First-principles data

DFT-r2SCAN run on Ti₂O₃F₂ [C2/c], temperature: 300, carriers: holes, doping: 19 finished: AMSET hole mobility along the second-best axis at 300 K = 16 cm² V⁻¹ s⁻¹, polar optical phonon (POP) fraction of intrinsic hole scattering at 300 K = 95 %, intrinsic hole–polar-phonon scattering rate at 300 K = 46.3 per ps, hole mobility at p = 10¹⁹ cm⁻³ and 300 K (AMSET) = 15 cm² V⁻¹ s⁻¹, p-type conductivity at p = 10¹⁹ cm⁻³ and 300 K (AMSET) = 25 S/cm, AMSET best-axis power factor S²σ at optimal hole doping at 300 K = 16.1 μW/(cm K²)
DFT-r2SCAN run on RuSi₂ [Cmce], temperature: 300, carriers: holes, doping: 19 finished: AMSET hole mobility along the second-best axis at 300 K = 1072 cm² V⁻¹ s⁻¹, polar optical phonon (POP) fraction of intrinsic hole scattering at 300 K = 100 %, intrinsic hole–polar-phonon scattering rate at 300 K = 7.6 per ps, hole mobility at p = 10¹⁹ cm⁻³ and 300 K (AMSET) = 678 cm² V⁻¹ s⁻¹, p-type conductivity at p = 10¹⁹ cm⁻³ and 300 K (AMSET) = 1086 S/cm, AMSET best-axis power factor S²σ at optimal hole doping at 300 K = 12.2 μW/(cm K²)